DFT results

With MACE-MPA-0 (machine-learned potential), we obtain for BaIn2 [Imma] (+0.75% biaxial strain in the (001) plane) a mean atomic volume of 33.3 Å³/atom.

With PET-MAD-S 1.6 (machine-learned potential), we obtain for Tl2H2I3Br [Fmm2] (+1% biaxial strain in the (001) plane) a lowest q = 0 optical phonon frequency ν_opt (minus sign if imaginary) of 17.02 1/cm.

With HSE03, we obtain for Ba3PbSn2O9 [P-3m1] a calculated direct gap Eg,dir of 1.438 eV.

Calculations on Ti2Cr [Cmcm] (+2.4% uniaxial strain along [010]) with PET-MAD-S 1.6 (machine-learned potential) yield a lowest q = 0 optical phonon frequency ν_opt (minus sign if imaginary) of 127.3 1/cm.

With optB88-vdW, we obtain for Sc2CoPd [P4/mmm] a total magnetic moment per atom of 0.14 μ_B/atom.

With RPA@r2SCAN, we obtain for WC-type ZrTe an E_form of -1.06 eV atom⁻¹.

With WC, we obtain for ScAuAg [I4mm] (+2% uniaxial strain along [110], other dimensions held) a calculated band gap Eg of 0.00 eV.

With DFT (PBEsol), we obtain for ordered Ba0.5Sr0.5O2 [Cmmm] a lowest q = 0 optical phonon frequency ν_opt (minus sign if imaginary) of -128.8 1/cm, an ε∞ (isotropic average) of 3.531 and a n_avg (long-wavelength limit, mean over directions) of 1.879.

With PBEsol+SOC, we obtain for NbCo [Pmma] a density of electronic states g(E) within roughly 0.4 eV on either side of the Fermi level of 1.126 states/eV per atom.

Calculations on ordered LiBeP0.5As0.5 [P4mm] with DFT (r2SCAN) yield a hole effective mass (harmonic mean over directions) of 0.332 mₑ.

Calculations on chalcopyrite CdSiAs2 [I-42d] (+1% biaxial strain in the (100) plane) with hybrid DFT (HSE06) yield a lattice constant c of 11.07 Å, a ρ of 4.974 g/cm3, an avg. NN distance rNN of 2.444 Å, a minimum distance from Cd to its nearest neighbors of 2.657 Å, a distance from cadmium to the furthest atom in its first coordination sphere of 2.660 Å and an out-of-plane strain normal to (100) of -0.971 %. As measured, unstrained CdSiAs2 (chalcopyrite, I-42d) has a = 5.884, c = 10.882 Å (298 K) and a density of 5.12 g/cm³ (from lattice constants).

Calculations on Pt3Se2 [R32] with MACE-MPA-0 (machine-learned potential) yield an E_form of -0.06 eV atom⁻¹.

Calculations on Ta3TiW4 [Cmmm] with PET-MAD-S 1.6 (machine-learned potential) yield a mean atomic volume of 16.7 Å³/atom.

With hybrid DFT (HSE06), we obtain for CaSnAs2O8 [C2/m] a mean atomic volume of 13.8 Å³/atom.

Calculations on W2NbMo [P-1] with DFT (PBEsol) yield a B0 of 277 GPa.

Calculations on NbZr3C4 [Pmmm] with MACE-MPA-0 (machine-learned potential) (remark: without LO-TO splitting) yield a highest optical phonon frequency at Γ of 657 1/cm.